We ran r2SCAN on Co on Al's site at the threading mixed (a+c) dislocation in AlN (P63mc) (Burgers vector 1/3⟨11-23⟩, line along [0001], glide plane (1-100), lowest core structure found, one defect per 10.0 Å of line) (remark: not checked against measurements) and found that its charge transition level ε(+1/0) at the dislocation core, relative to the bulk VBM is 1.03 eV, its charge transition level ε(0/-1) at the dislocation core, relative to the bulk VBM is 2.30 eV, its charge transition level ε(-1/-2) at the dislocation core, relative to the bulk VBM is 2.97 eV, its charge transition level ε(+1/0) in the bulk, relative to the VBM is 0.55 eV, its charge transition level ε(0/-1) in the bulk, relative to the VBM is 1.86 eV and its charge transition level ε(-1/-2) in the bulk, relative to the VBM is 4.73 eV.